Calculated properties

Task: estimate the CCSD(T)//ωB97X-D3(BJ) result for the gas-phase dissociative electron attachment e⁻ + ZrCl2(OH) → ZrCl2⁻ + OH (remark: not checked against measurements).
Answer: reaction threshold energy from thermochemistry at 0 K 4.19 eV

Q: What does B2GP-PLYP-D3(BJ)//ωB97X-D3(BJ) give for the gas-phase dissociative electron attachment e⁻ + GeH2I → GeH2⁻ + I (remark: not checked against measurements)?
A: The reaction threshold energy from thermochemistry at 0 K is 0.87 eV.

Q: What does ωB97M-V//ωB97X-D3(BJ) give for the gas-phase dissociative electron attachment e⁻ + AsFBr → AsF⁻ + Br (remark: not checked against measurements)?
A: The reaction threshold energy from thermochemistry at 0 K is 1.64 eV.

Task: estimate the ωB97M-V//ωB97X-D3(BJ) result for the gas-phase dissociative ionization e⁻ + BMe2(OSiH3) → BMe(OSiH3)⁺ + CH3 + 2 e⁻ (remark: not checked against measurements).
Answer: reaction threshold energy from thermochemistry at 0 K 9.83 eV